First-principles data

When an O atom (bonded to 4 Zn; 2.96 Å from the defect) at an O vacancy (charge +2; the missing O was bonded to 4 Zn; nearest metals Zn at 2.2 Å, Zn at 2.3 Å, Zn at 2.5 Å, Zn at 2.6 Å and Zn at 2.7 Å) in a-In–Ga–Zn–O with cation ratio In:Ga:Zn = 1:3:6 is calculated with r2SCAN (remark: such values missed their lab check; a learned potential made the glass), the quadrupole coupling C_Q of ¹⁷O is 3.29 MHz and the field-gradient asymmetry η is 0.84.